Computed values

Calculations on Ti on Ga's site in Ga7AlAs8 (F-43m) (an ordered alloy, on the 24g site with 4 As neighbours at a mean 2.46 Å) with r²SCAN yield a distance from the Ti atom to its nearest neighbour, As (charge +1) of 2.48 Å, a displacement of the Ti atom from the lattice site (charge +1) of 0.07 Å, a distance from the Ti atom to its nearest neighbour, As (charge 0) of 2.50 Å, a displacement of the Ti atom from the lattice site (charge 0) of 0.05 Å, a distance from the Ti atom to its nearest neighbour, As (charge -1) of 2.52 Å and a displacement of the Ti atom from the lattice site (charge -1) of 0.02 Å.
With r²SCAN, we obtain for interstitial Ti in InAl3As4 (P-43m) (an ordered alloy) a distance from the Ti atom to its nearest neighbour, As (charge +4) of 2.43 Å, a distance from the Ti atom to its nearest neighbour, As (charge +3) of 2.43 Å, a distance from the Ti atom to its nearest neighbour, Al (charge +2) of 2.69 Å and a distance from the Ti atom to its nearest neighbour, Al (charge +1) of 2.65 Å.